DFT results

- V2C (space group Fd-3m): SevenNet-0 (machine-learned potential) G_VRH 74.38 GPa, Young's modulus (Voigt–Reuss–Hill average) 199.8 GPa, elastic stiffness coefficient c11 287.8 GPa, elastic stiffness coefficient c12 174.1 GPa, elastic stiffness coefficient c44 89.04 GPa
- HfTiTaN3 (space group No. 156): PET-MAD-S 1.6 (machine-learned potential) G_VRH 120.0 GPa, Young's modulus (Voigt–Reuss–Hill average) 308.5 GPa, elastic stiffness coefficient c11 379.1 GPa, elastic stiffness coefficient c12 129.6 GPa, elastic stiffness coefficient c13 194.2 GPa, elastic stiffness coefficient c33 362.1 GPa